Computed values

Crystal; Space group; System; Theory; Result
InCu; P6₃/mmc, No. 194; -; hybrid DFT (HSE06); "density of states within about 0.2 eV of the Fermi energy 0.367 states/eV per atom; mean Fermi velocity ⟨vF⟩ 12.48 10⁵ m/s"
Ba₂LaTaO₆; R-3, No. 148; -1.2% (10-10) biaxial strain; MACE-MPA-0 (machine-learned potential); volume 16.4 Å³ per atom
CsNaAg₂Te₂; P-3m1, No. 164; -; SevenNet-0+D3(BJ) (machine-learned potential); volume 29.9 Å³ per atom
BaHfIrAl; F-43m, No. 216; -; HSE03; volume 20.2 Å³ per atom
BaSr₅O₆; P-62m, No. 189; -; DFT-LDA; "hole effective mass mh* harmonically averaged over directions 0.761 m0; mixing energy relative to BaO and SrO in the P63/mmc structure 11.01 meV/atom"
RhNiCuGa; F-43m, No. 216; -; hybrid DFT (HSE06); lowest optical phonon frequency at Γ (imaginary shown as negative) 189.3 1/cm
Ca2Pt5AuAl4; Cmmm; +1.5% uniaxial strain along [001]; r2SCAN-L; volume 18.3 Å³ per atom
Sr₃SSe₂; P-3m1, No. 164; ε = +1% along [1-100], all other strain components zero; DFT (r2SCAN); computed direct gap Eg,dir 3.228 eV
CsPbTlCl₆; P312, No. 149; +2% biaxial (11-20) strain at constant perpendicular cell length; DFT (r2SCAN); "mean nearest-neighbor separation 2.761 Å; shortest Pb nearest-neighbour distance 2.906 Å; maximum distance from Pb to its first-shell neighbors 2.930 Å"
Ti₄C₃; R3m, No. 160; -; HSE12; density of states within about 0.2 eV of the Fermi energy 0.515 states/eV per atom
La₂GaSe; R-3m, No. 166; -; DFT-LDA; volume 28.0 Å³ per atom
BaCrF₆; R-3, No. 148; -; DFT (PBEsol); "density of states within about 0.2 eV of the Fermi energy 1.002 states/eV per atom; spin polarisation of the electronic states near the Fermi level 100 %; elastic stiffness coefficient c11 3.51 GPa; elastic stiffness coefficient c12 -7.84 GPa; elastic stiffness coefficient c13 -1.95 GPa; elastic stiffness coefficient c33 12.49 GPa"
SnHfO4; Pmmm; -; hybrid DFT (HSE06); lowest optical phonon frequency at Γ (imaginary shown as negative) 66.19 1/cm
MgSiPAs; Cc, No. 9; -; DFT (PBEsol); volume 21.9 Å³ per atom
Mg2Si; Fm-3m; +2.4% uniaxial strain along [001], other dimensions held; hybrid DFT (HSE06); lowest optical phonon frequency at Γ (imaginary shown as negative) 241.7 1/cm
Rb₂CaCl₄; I4/mmm, No. 139; -; vdW-DF-cx; lowest optical phonon frequency at Γ (imaginary shown as negative) 29.32 1/cm